Simulation summary

ωB97M-V//ωB97X-D3(BJ) gives the gas-phase dissociative electron attachment e⁻ + TeMe(SH) → TeMe + SH⁻ (remark: not checked against measurements) a thermochemical threshold E$_{th}$(0 K) of -0.09 eV.